Calculated properties

TS1 structure on the aqueous-phase pathway for Si–O scission of Si(OSiH3)F2-OSiH3 (a molecular model of SiO2) by the OH⁻ anion, 6 further explicit waters, etchant at 1 mol/L, associative path; at this point: Si-O forms and H transfer
functional: ωB97M-V/SMD//B3LYP-D4
bond order (Wiberg) of the Si–O linkage to the departing fragment: 0.76
intrinsic atomic orbital (IAO) charge on the Si center: 2.01 e
IAO charge q(O) of the leaving atom: -1.01 e
Wiberg bond order of the Si–O bond being formed: 0.18

fourth transition state in the aqueous cleavage of the Si-O bond of SiF3-OAl(OH)3⁻ (a cluster model of a silicate of Al) by OH⁻, 3 further explicit waters, etchant at 1 mol/L, associative path; at this point: Si-O forms
functional: ωB97M-V/SMD//B3LYP-D4
remark: continuum solvation is poor at so high a charge
bond order (Wiberg) of the Si–O linkage to the departing fragment: 0.56
intrinsic atomic orbital (IAO) charge on the Si center: 1.97 e
IAO charge q(O) of the leaving atom: -0.85 e
Wiberg bond order of the Si–O bond being formed: 0.09